Simulation summary

At the PBE+D3(BJ) level, MgInAlO4 (R3m) (+2% uniaxial strain along [1-100], other dimensions held) (remark: doubtful) shows a harmonic mean of the directional hole effective masses of 2.788 mₑ.

According to DFT (PBE), HfNbO8Zr2 (Pmm2, orthorhombic) (ε_[100] = -1.5%, uniaxial) has an elastic strain energy of 1.800 meV atom⁻¹ and a σ_uniaxial (tensile > 0) of -3.616 GPa.